Ru2Co3NiAl6 (Pmmm), neutral nickel-on-aluminum antisite (next to 6 Al, 4 Co, 2 Ni and 2 Ru), 24-atom supercell, elemental reference states / r2SCAN meta-GGA (remark: doubtful) / defect formation enthalpy ΔHf 1.62 eV
Al5PAs2Sb2 (R3m), neutral Al vacancy (site 4 of 5), 70-atom cell, from the pure elements / r2SCAN meta-GGA (remark: doubtful) / defect formation enthalpy ΔHf 3.85 eV
La2Cu3PtGe4 (P-4m2), neutral lanthanum vacancy defect, 30-atom supercell, elemental reference states / PET-MAD-S 1.6 (machine-learned potential) / defect formation enthalpy ΔHf 4.40 eV
TiNi6Ge (P4/mmm), neutral Ge vacancy, 32-atom cell, from the pure elements / HSE06 hybrid DFT (remark: doubtful: it includes the strain energy of another functional's geometry) / defect formation enthalpy ΔHf 3.29 eV
Na2PdO3 (C2/m), neutral palladium vacancy defect, 36-atom supercell, elemental reference states / N12 (remark: doubtful: it includes the strain energy of another functional's geometry) / defect formation enthalpy ΔHf 5.42 eV
AgPbBr3 (Pm), neutral bromine vacancy defect (site 1 of 3), 35-atom supercell, elemental reference states / HSE06 hybrid DFT (remark: doubtful: it includes the strain energy of another functional's geometry) / defect formation enthalpy ΔHf 2.71 eV
TaCo7 (Fm-3m), neutral cobalt vacancy defect (next to 12 Co), Ta-rich limit, 32-atom supercell / SevenNet-l3i5 (machine-learned potential) / defect formation enthalpy ΔHf 1.39 eV
ordered MoS0.25Te1.75 (P1), neutral tellurium vacancy defect (site 7 of 7), 24-atom supercell, elemental reference states / optB88-vdW (remark: doubtful: it includes the strain energy of another functional's geometry) / defect formation enthalpy ΔHf 2.34 eV
MgSnIn4Se8 (R3m), neutral indium vacancy defect (4-fold site), 28-atom supercell, elemental reference states / TM (remark: doubtful: it includes the strain energy of another functional's geometry) / defect formation enthalpy ΔHf 0.04 eV
GaAl6PAs6 (R3m), neutral interstitial phosphorus, 42-atom supercell, elemental reference states / r2SCAN meta-GGA / defect formation enthalpy ΔHf 2.94 eV
YRh3Sn2 (P6mm), neutral Rh-on-Sn antisite, 36-atom cell, from the pure elements / HSE06 hybrid DFT (remark: doubtful: it includes the strain energy of another functional's geometry) / defect formation enthalpy ΔHf 2.64 eV
PtNiPb2O6 (R3), neutral platinum vacancy defect, 40-atom supercell, elemental reference states / HSE06 hybrid DFT (remark: not the ground state; doubtful: it includes the strain energy of another functional's geometry) / defect formation enthalpy ΔHf 2.35 eV
TaCo4Ag (F-43m), neutral oxygen interstitial, 24-atom supercell, elemental reference states / N12 (remark: doubtful: it includes the strain energy of another functional's geometry) / defect formation enthalpy ΔHf -1.06 eV
VTa2NbC4 (R3m), neutral vanadium vacancy defect, 32-atom supercell, elemental reference states / TM (remark: doubtful: it includes the strain energy of another functional's geometry) / defect formation enthalpy ΔHf 4.92 eV
Ga7P2As5 (Cm), neutral arsenic vacancy defect (site 5 of 5), 28-atom supercell, elemental reference states / rMS-RPBEl (remark: doubtful: it includes the strain energy of another functional's geometry) / defect formation enthalpy ΔHf 3.23 eV
SrAuZn3 (I4mm), neutral boron interstitial, 25-atom supercell, elemental reference states / PET-MAD-S 1.6 (machine-learned potential) / defect formation enthalpy ΔHf 1.58 eV